Computed values

4H-zinc sulphide by r2SCAN -> highest thickness-shear piezoelectric coupling K² 0.5 %, largest thin-film piezoelectric coefficient e31,f 0.16 C m⁻², maximum harvesting FOM (e31,f)²/(ε_0ε_r) 0.3 GPa
SrCaNiWO6 in Pc by r2SCAN+U and HSE06 -> highest thickness-shear piezoelectric coupling K² 0.5 %, largest thin-film piezoelectric coefficient e31,f 0.37 C m⁻², maximum harvesting FOM (e31,f)²/(ε_0ε_r) 0.85 GPa
strontium bismuth tantalate in Cmc2_1, No. 36 by r2SCAN+rVV10 and r2SCAN -> highest thickness-shear piezoelectric coupling K² 16.9 %, largest thin-film piezoelectric coefficient e31,f 1.25 C m⁻², maximum harvesting FOM (e31,f)²/(ε_0ε_r) 6.7 GPa
Mg3Co2O7 in Cmc21 by r2SCAN+U and HSE06 -> highest thickness-shear piezoelectric coupling K² 0.6 %, largest thin-film piezoelectric coefficient e31,f 0.50 C m⁻², maximum harvesting FOM (e31,f)²/(ε_0ε_r) 1.8 GPa
SrCaB5O9Cl·H2O in P1 by r2SCAN -> highest thickness-shear piezoelectric coupling K² 11.6 %, largest thin-film piezoelectric coefficient e31,f 1.88 C m⁻², maximum harvesting FOM (e31,f)²/(ε_0ε_r) 23.7 GPa
tantalum oxyphosphate in Cc, No. 9 by r2SCAN -> highest thickness-shear piezoelectric coupling K² 31.0 %, largest thin-film piezoelectric coefficient e31,f 6.29 C m⁻², maximum harvesting FOM (e31,f)²/(ε_0ε_r) 30.1 GPa
K3O10S2V in P2_1, No. 4 by r2SCAN -> highest thickness-shear piezoelectric coupling K² 4.4 %, largest thin-film piezoelectric coefficient e31,f 0.15 C m⁻², maximum harvesting FOM (e31,f)²/(ε_0ε_r) 0.42 GPa
Cu2HgS3SiTe in Cm, No. 8 by r2SCAN -> highest thickness-shear piezoelectric coupling K² 9.6 %, largest thin-film piezoelectric coefficient e31,f 0.87 C m⁻², maximum harvesting FOM (e31,f)²/(ε_0ε_r) 5.1 GPa
Mg2Te3Zn in Cc, No. 9 by r2SCAN+rVV10 and r2SCAN -> highest thickness-shear piezoelectric coupling K² 0.5 %, largest thin-film piezoelectric coefficient e31,f 0.10 C m⁻², maximum harvesting FOM (e31,f)²/(ε_0ε_r) 0.1 GPa
MgZnO2 in P3m1 by r2SCAN -> highest thickness-shear piezoelectric coupling K² 21.7 %, largest thin-film piezoelectric coefficient e31,f 1.47 C m⁻², maximum harvesting FOM (e31,f)²/(ε_0ε_r) 27.1 GPa
AsRb in P2_12_12_1, No. 19 by r2SCAN+rVV10 and r2SCAN -> highest thickness-shear piezoelectric coupling K² 2.4 %, largest thin-film piezoelectric coefficient e31,f 0.23 C m⁻², maximum harvesting FOM (e31,f)²/(ε_0ε_r) 0.64 GPa
ferroelectric KDP by r2SCAN -> highest thickness-shear piezoelectric coupling K² 0.5 %, largest thin-film piezoelectric coefficient e31,f 0.11 C m⁻², maximum harvesting FOM (e31,f)²/(ε_0ε_r) 0.28 GPa
C4CsF9O3S in P2_1, No. 4 by r2SCAN+rVV10 and r2SCAN -> highest thickness-shear piezoelectric coupling K² 0.2 %, largest thin-film piezoelectric coefficient e31,f 0.03 C m⁻², maximum harvesting FOM (e31,f)²/(ε_0ε_r) 0.04 GPa
AsBe2P3Sn2 in C2, No. 5 by r2SCAN -> highest thickness-shear piezoelectric coupling K² 0.1 %, largest thin-film piezoelectric coefficient e31,f 0.08 C m⁻², maximum harvesting FOM (e31,f)²/(ε_0ε_r) 0.1 GPa
Ga2MnS3Se in P1, No. 1 by r2SCAN and HSE06 -> highest thickness-shear piezoelectric coupling K² 0.9 %, largest thin-film piezoelectric coefficient e31,f 0.21 C m⁻², maximum harvesting FOM (e31,f)²/(ε_0ε_r) 0.54 GPa
La3AlTe6 in Cmc21 by r2SCAN+rVV10 and r2SCAN -> highest thickness-shear piezoelectric coupling K² 0.1 %, largest thin-film piezoelectric coefficient e31,f 0.09 C m⁻², maximum harvesting FOM (e31,f)²/(ε_0ε_r) 0.07 GPa
CdCu2Se4Si in Pmn2_1, No. 31 by r2SCAN -> highest thickness-shear piezoelectric coupling K² 0.6 %, largest thin-film piezoelectric coefficient e31,f 0.21 C m⁻², maximum harvesting FOM (e31,f)²/(ε_0ε_r) 0.5 GPa
BLiO4Si in I-4, No. 82 by r2SCAN -> highest thickness-shear piezoelectric coupling K² 2.6 %, largest thin-film piezoelectric coefficient e31,f 0.49 C m⁻², maximum harvesting FOM (e31,f)²/(ε_0ε_r) 4.1 GPa
ZnFeSn2O6 in P1 by r2SCAN+U and HSE06 -> highest thickness-shear piezoelectric coupling K² 10.3 %, largest thin-film piezoelectric coefficient e31,f 0.93 C m⁻², maximum harvesting FOM (e31,f)²/(ε_0ε_r) 7.3 GPa
zincblende cadmium selenide by r2SCAN+rVV10 and r2SCAN -> highest thickness-shear piezoelectric coupling K² 2.4 %, largest thin-film piezoelectric coefficient e31,f 0.24 C m⁻², maximum harvesting FOM (e31,f)²/(ε_0ε_r) 0.7 GPa
lanthanum yttrium oxide in C2, No. 5 by r2SCAN -> highest thickness-shear piezoelectric coupling K² 0.2 %, largest thin-film piezoelectric coefficient e31,f 0.09 C m⁻², maximum harvesting FOM (e31,f)²/(ε_0ε_r) 0.05 GPa
Al2MgSe4 in I-42m, No. 121 by r2SCAN+rVV10 and r2SCAN -> highest thickness-shear piezoelectric coupling K² 1.6 %, largest thin-film piezoelectric coefficient e31,f 0.18 C m⁻², maximum harvesting FOM (e31,f)²/(ε_0ε_r) 0.53 GPa
Al4C4Si in P6_3mc, No. 186 by r2SCAN -> highest thickness-shear piezoelectric coupling K² 0.0 %, largest thin-film piezoelectric coefficient e31,f 0.13 C m⁻², maximum harvesting FOM (e31,f)²/(ε_0ε_r) 0.1 GPa
BeMgSe2 in Cm, No. 8 by r2SCAN -> highest thickness-shear piezoelectric coupling K² 0.8 %, largest thin-film piezoelectric coefficient e31,f 0.18 C m⁻², maximum harvesting FOM (e31,f)²/(ε_0ε_r) 0.45 GPa